We ran PBE+D3 on Al₄P₂AsSb [Pmm2] and found that its mean atomic volume is 23.3 Å^3/atom.
We ran PBEsol on AlW₃ [Fm3̄m] and found that its density ρ is 15.63 g/cm3, its average nearest-neighbor distance ⟨d_NN⟩ is 2.713 Å, its lattice parameter along the a axis is 6.265 Å and its Al-site bond length averaged over the 8 nearest neighbours is 2.713 Å.
When InAl₃As₄ [Amm2] (-1% biaxial strain in the (010) plane) is calculated with PBEsol, the strain-induced change in total energy is 2.072 meV atom⁻¹ and the avg. in-plane stress (+ = tension) is -1.366 GPa.
When CrMoN₂ [Pmm2] is calculated with PBEsol, the density ρ is 8.194 g/cm3, the average nearest-neighbor distance ⟨d_NN⟩ is 2.076 Å, the lattice parameter along the a axis is 2.707 Å, the b-axis lattice constant is 2.767 Å, the c-axis lattice parameter is 4.761 Å and the Cr-site bond length averaged over the 6 nearest neighbours is 2.065 Å.
We ran PBEsol on ZnS [P63mc] (-1% biaxial strain in the (0001) plane) and found that its strain-induced change in total energy is 2.137 meV atom⁻¹ and its avg. in-plane stress (+ = tension) is -1.618 GPa.
We ran PET-OMat-S (machine-learned potential) on L12 Cu₃Ag (+2% biaxial strain in the (001) plane, other dimensions held) and found that its strain-induced change in total energy is 7.880 meV atom⁻¹ and its avg. in-plane stress (+ = tension) is 4.588 GPa.
We ran PBE on VAlO₃ [R32] (remark: doubtful: it includes the strain energy of another functional's geometry) and found that its E_f is -2.59 eV/atom.
We ran r²SCAN on MoCo₃ [Pm3̄m] and found that its computed bandgap energy is 0.00 eV.
When Ru6CN2 [P312] is calculated with LDA, the E_f is 0.22 eV/atom.
When HfZr3Mo2N6 [P-3m1] is calculated with PBEsol, the lattice parameter along the a axis is 3.007 Å, the c-axis lattice parameter is 17.23 Å, the density ρ is 8.956 g/cm3 and the average nearest-neighbor distance ⟨d_NN⟩ is 2.229 Å.
We ran PBE on La2YScO6 [Pm] (remark: doubtful) and found that its direction-averaged hole mass m_h (harmonic mean) is 2.671 m0.
We ran PBEsol on WMoO₆ [P4/nmm] and found that its lattice parameter along the a axis is 5.287 Å, its c-axis lattice parameter is 7.978 Å, its density ρ is 5.596 g/cm3, its average nearest-neighbor distance ⟨d_NN⟩ is 1.810 Å, its shortest W–neighbor distance in the first coordination shell is 1.738 Å and its longest W bond length in the first coordination shell is 1.896 Å.
When a freestanding sheet of cadmium diiodide (CdI₂) (-1% biaxial strain in its plane) is calculated with PW91, the ionization potential (IP) is 6.38 eV.
We ran PBE on MgSiN2 [P3m1] and found that its density ρ is 3.008 g/cm3, its average nearest-neighbor distance ⟨d_NN⟩ is 1.793 Å, its lattice parameter along the a axis is 3.108 Å, its c-axis lattice parameter is 5.304 Å and its Mg-site bond length averaged over the 4 nearest neighbours is 2.019 Å. In the lab, MgSiN2 (Pna21) shows a density of 3.12 g/cm³ (X-ray density, X-ray powder diffraction).
When ScYN₂ [P2/m] is calculated with PET-OMAD-S (machine-learned potential), the modulus of rigidity (Hill average) is 136.5 GPa, the Young's modulus (Voigt–Reuss–Hill average) is 325.9 GPa, the Poisson's ratio (Hill) is 0.194, the polycrystalline P-wave velocity is 8.252 km/s, the transverse sound velocity v_t of the polycrystalline aggregate is 5.085 km/s and the elastic Debye temperature θ_D is 715.3 K.
We ran r²SCAN+SOC on Cu₃GaN [Pm3̄m] (at 5 GPa) and found that its density of states within about 0.2 eV of the Fermi energy is 0.355 states/eV per atom.